Simulation summary

Ca2Al2Hf2O9 (Pbcn), calcium vacancy defect by DD-RSH-CAM -> trap level Et − Ev (-2/-1) 2.80 eV, trap depth Ec − Et (-2/-1) 5.70 eV
α-quartz GeO2, Al_i diffusion, q = +1 by RPA+ on HSE06's orbitals (remark: this method missed its lab check) -> migration energy Em for 3D transport 2.85 eV